| compound | space group | case | functional | remark | result |
|---|---|---|---|---|---|
| MnFe2Co | Pmmm | -1.5% uniaxial strain along [100] | DFT (PBE) | - | maximum first-shell bond length around manganese 2.453 Å; average transverse strain 0.554 % |
| Fe6CoMn | Pmm2, orthorhombic | at 12 gigapascals | DFT (PBEsol) | - | maximum first-shell bond length around manganese 2.422 Å; ΔV/V0 -3.420 % |
| Ni5CoFeMn | Pmm2, orthorhombic | ε_biax = -0.5% in the (001) plane | DFT (PBEsol) | - | maximum first-shell bond length around manganese 2.500 Å; perpendicular strain ε⊥ along the (001) normal 0.591 % |
| Ni2FeMn | C2/m, monoclinic | under uniaxial strain of +2% in the [100] direction | DFT (PBE) | not the ground state | maximum first-shell bond length around manganese 2.576 Å; average transverse strain -0.334 % |
| Fe2Mn | Fmmm, orthorhombic | - | DFT (PBEsol) | - | maximum first-shell bond length around manganese 2.411 Å |
| Mn2AlO4 | Imma | - | DFT (PBE) | - | maximum first-shell bond length around manganese 2.162 Å |
| MnCs2Te2 | Ibam, orthorhombic | - | r2SCAN meta-GGA | - | maximum first-shell bond length around manganese 2.784 Å |
| NiCoMn2 | Pmmm, orthorhombic | ε_biax = +1% in the (001) plane | DFT (PBEsol) | doubtful | maximum first-shell bond length around manganese 2.498 Å |
| MnCo7 | Cmm2 | +3% uniaxial strain along [100] | DFT (PBE) | - | maximum first-shell bond length around manganese 2.565 Å; average transverse strain -1.156 % |
| MnFe2CoNi8 | C2/m | +1% uniaxial strain along [100] | DFT (PBE) | - | maximum first-shell bond length around manganese 2.530 Å; average transverse strain -0.259 % |
| MnGe3S2Se2 | Imm2, orthorhombic | ε_biax = +1.5% in the (001) plane | DFT (PBE) | - | maximum first-shell bond length around manganese 2.809 Å; perpendicular strain ε⊥ along the (001) normal -0.382 % |
| FeMnTa | Amm2, orthorhombic | under uniaxial strain of -2% in the [100] direction | DFT (PBEsol) | - | maximum first-shell bond length around manganese 2.452 Å; average transverse strain 0.596 % |
| FeMn5Ge2 | Amm2, orthorhombic | - | DFT (PBEsol) | - | maximum first-shell bond length around manganese 2.647 Å |
| MnNa2Cl4 | Pbam, orthorhombic | under uniaxial strain of +1.5% in the [001] direction | DFT (PBE) | - | maximum first-shell bond length around manganese 2.618 Å; average transverse strain -0.462 % |
| MnVTa2 | P2/m, monoclinic | ε_biax = +2% in the (001) plane | DFT (PBE) | - | maximum first-shell bond length around manganese 3.165 Å; perpendicular strain ε⊥ along the (001) normal -1.902 % |